## thermal ALD of Ti5Si3 on Si/Ti-terminated Ti5Si3(0001) from Ti(CH3CH(CH3)O)4, then SiHCl3, then H2, doses: 10 Pa for 2 s then 100 Pa for 10 s then 100 Pa for 10 s, with 5 s purges
a mean-field microkinetic model on rev-vdW-DF2 (worse than guessing on published processes) results
remark: this model missed its lab check; the model has no sink for the precursor's carbon, so any that stays limits growth; some by-products' volatility is assumed; no growth of Ti5Si3; that may be false, as this functional puts deposition too far uphill
net growth per cycle of silicon at a deposition temperature of 200 °C: -0.061 atoms/nm²
net growth per cycle of titanium at a deposition temperature of 200 °C: -0.10 atoms/nm²

## thermal ALD of ZrSi2 on ZrSi2(021) with Si termination (lattice axes c < a < b), Zr(N(CH3)2)4 then SiH3Cl, doses: 10 Pa for 2 s then 100 Pa for 10 s, with 5 s purges
a mean-field microkinetic model on r2SCAN+rVV10//rev-vdW-DF2 (worse than guessing on published processes) results
remark: this model missed its lab check; growth from the precursor alone may be false; the model has no sink for the precursor's carbon, so any that stays limits growth; saturation is unsure, as dense layers rebuild the surface; no growth of ZrSi2, with solid Si3N4 favoured; that may be false, as this functional puts deposition too far uphill
net growth per cycle of silicon at a deposition temperature of 100 °C: 0.00 atoms/nm²
net growth per cycle of zirconium at a deposition temperature of 100 °C: 0.00 atoms/nm²

## thermal ALD of TiSi2 on Si-terminated C49-TiSi2(021) (axes a < c < b) from TiCpCl3, then SiCl4, then H2, doses: 10 Pa for 2 s then 100 Pa for 10 s then 100 Pa for 10 s, with 5 s purges
a mean-field microkinetic model on r2SCAN+rVV10//rev-vdW-DF2 (worse than guessing on published processes) results
remark: this model missed its lab check; the model has no sink for the precursor's carbon, so any that stays limits growth; no growth of TiSi2, with solid SiC favoured; that may be false, as this functional puts deposition too far uphill
net growth per cycle of silicon at a deposition temperature of 100 °C: 0.00 atoms/nm²
net growth per cycle of titanium at a deposition temperature of 100 °C: 0.00 atoms/nm²
net growth per cycle of silicon at a deposition temperature of 200 °C: 0.00 atoms/nm²
net growth per cycle of titanium at a deposition temperature of 200 °C: 0.00 atoms/nm²
net growth per cycle of silicon at a deposition temperature of 300 °C: 0.00 atoms/nm²
net growth per cycle of titanium at a deposition temperature of 300 °C: 0.00 atoms/nm²